PBE run on L1_2 Rh3Ta at Ta richness 0.18 finished: work function (mean) = 4.60 eV, WF spread = 297 meV
PBE run on crystalline YZn (B2) at Zn-richness level 0.6 finished: work function (mean) = 3.33 eV, average of the surface stress = 0.735 N/m